Computed values

ωB97M-V with measured sublimation enthalpies gives the reaction Rh(MeCp)(chd)(g) + 9/4 (CH3)3CNH2(g) → Rh(s) + 75/8 C2H4(g) + 9/4 HCN(g) (chd: 1,3-cyclohexadiene) (remark: this method missed its lab check) a heat of reaction at 298 K (ΔH) of 8.85 eV.
transition-state theory on HSE06-D3(BJ)//r2SCAN+rVV10 gives bis(ethylcyclopentadienyl)ruthenium adsorbed on a full inhibitor layer of (dimethylamino)trimethylsilane (bound by SiMe3(NMe2) + H* → SiC3H9* + C2H7N; 2.7 per nm²), less one molecule per cell, on OH-terminated a-WO3 (4.1 OH/nm²) as a model for tungsten native oxide (10 Pa gas pressure, 1.46 nm² cell) (remark: not checked against measurements; one patch of a glass that a learned potential made; with estimated vibrations) a lg θeq for molecular adsorption at 250 °C, with no reactions considered of -5.4.
r2SCAN+rVV10//rev-vdW-DF2 gives CH3CO* → CH3C* + O* on Cu(111) (remark: not checked against measurements) a ΔrE for separately adsorbed species of 0.71 eV.
r2SCAN+rVV10//rev-vdW-DF2 gives the elementary step *RuCl4 + *AlH2 → *AlH2Cl + *RuCl3 on the Ru(0001) surface (remark: this method puts whole depositions too far uphill) a ΔrE for separately adsorbed species of -0.32 eV.
r2SCAN+rVV10 on rescaled PBEsol geometries predicts that the (2 1 -3) face of tungsten disilicide (C11b structure, unreconstructed, vicinal to (110)) (remark: not checked against measurements) has an electron work function of 4.34 eV.
r2SCAN with HSE06 band edges gives a Si interstitial (Si_i) in rhombohedral yttrium oxyfluoride (under the most favourable growth conditions for the dopant, Δμ_Si = 0 eV relative to the elemental phase) (remark: a lower state may be missing; an unsure finite-size correction; not checked against measurements) a ΔEf(q = +3) with the Fermi energy at the VBM of -5.32 eV.
RPBE predicts that Sn_3 cluster adsorbed on bare tetragonal W2N(001) adopting the β-Mo2N structure (best structure from the search, no reaction with the substrate) (remark: the same calculation in r2SCAN+rVV10 missed its lab check; the surface is metastable, as it has a lower form) has a per-atom dissociation energy of the supported cluster into isolated adatoms of -0.27 eV, an energy required to detach a single atom from the cluster onto the bare surface as an isolated adatom of 0.09 eV and a per-atom atomization energy of the supported cluster, to free atoms and the bare surface of 3.65 eV.
r²SCAN predicts that the perfect screw dislocation in SiC (space group F-43m) (Burgers vector 1/2⟨110⟩, line along ⟨110⟩, core structure: shuffle set, in the middle of a six-membered ring, dipole array with cores 15 Å apart) (remark: the same calculation in HSE06 missed its lab check) has a topmost filled level measured from the top of the bulk valence band, at a bulk gap of 1.72 eV of 0.31 eV and a lowest unoccupied state above the bulk valence band maximum, for a bulk band gap of 1.72 eV of 1.66 eV.
ωB97M-V//ωB97X-D3(BJ) gives gaseous BCl2(NEt2) (name: dichloro(diethylamino)borane) a cation relaxation energy (E_relaxed − E_neutral geometry) of -0.38 eV.
optB88-vdW//rev-vdW-DF2 gives Ir(cod)Cp adsorbed on Ir(211) (cod: 1,5-cyclooctadiene) (remark: the same calculation in rev-vdW-DF2 missed its lab check) a formation energy (against Ir(cod)Cp(g)) of -2.25 eV and a formation energy, ΔE_form, using solid Ir, CH4 gas and H2 gas as references of 12.08 eV.
ωB97X-D3(BJ) predicts that gaseous Pd(OAc)2 (name: bis(acetato)palladium) has a net atomic charge of palladium in the Hirshfeld scheme of 0.66 e and a Hirshfeld charge on each acetato ligand of -0.33 e.
r2SCAN+rVV10 predicts that one CH4 molecule in organosilicate glass (SiCOH) with CH3/Si = 2/3 (Si27C18O45H54 model) (remark: not checked against measurements; the glass is a bond-switching model; in some cells the gas only turns or shifts at the saddle, or one of the path's saddles is unconfirmed, so the barrier may be too low, or a lower path may be missing, or the top is approximate, as no saddle converged, or what the saddle joins is unconfirmed, or the barrier is only a lower bound for its path) has an activation energy for permeation, from the gas phase to the top of the easiest path through the glass (median of 5 cells) of 0.13 eV, an E_perm incl. ZPE (top of easiest path through the glass vs. free gas, median of 5 cells) of 0.20 eV, a median migration energy Em of 5 model cells (deepest site to the peak of the lowest-barrier path across the glass) of 0.40 eV and a zero-point-corrected migration barrier (maximum along the most favorable pathway through the glass, referenced to the deepest site, median of 5 simulation cells) of 0.42 eV.